Calculated properties

## h-O$_3$W (P6$_3$/mcm), neutral O vacancy (V$_\text{O}$) (next to 1 W), O-rich environment, 24 atoms per supercell
r2SCAN+rVV10 results
defect formation enthalpy ΔH$_f$: 4.96 eV

## SnSiGe2 (P3m1), neutral Si-on-Ge antisite (site 4 of 4), 32-atom cell, from the pure elements
DFT (LDA) results
defect formation enthalpy ΔH$_f$: 0.08 eV

## Ca$_4$GeSe$_5$ (I4), neutral antisite Ge on the Ca sublattice (Ge$_\text{Ca}$), 30 atoms per supercell, pure elements as reference
SevenNet-l3i5 (machine-learned potential) results
defect formation enthalpy ΔH$_f$: 3.90 eV

## MnNi$_4$Pd (F$\bar{4}$3m), neutral antisite Ni on the Pd sublattice (Ni$_\text{Pd}$), 24 atoms per supercell, pure elements as reference
DFT-PBEsol results
defect formation enthalpy ΔH$_f$: 0.65 eV

## ZrRuAu2 (P4/mmm), neutral Zr-on-Ru antisite, 32-atom cell, from the pure elements
DFT-PBEsol results
defect formation enthalpy ΔH$_f$: 0.74 eV

## AlCdLa$_3$S$_7$ (P6$_3$), neutral S self-interstitial (S$_\text{i}$), 24 atoms per supercell, pure elements as reference
DFT-r2SCAN results
defect formation enthalpy ΔH$_f$: 1.36 eV

## Pb$_4$S$_2$SeTe (C2), neutral antisite S on the Se sublattice (S$_\text{Se}$), 32 atoms per supercell, pure elements as reference
TM results
remark: doubtful: it includes the strain energy of another functional's geometry
defect formation enthalpy ΔH$_f$: 0.07 eV

## Co3Cu2 (Cm), neutral Co vacancy (site 6 of 6), 30-atom cell, Cu-rich
DFT-PBEsol results
defect formation enthalpy ΔH$_f$: 1.73 eV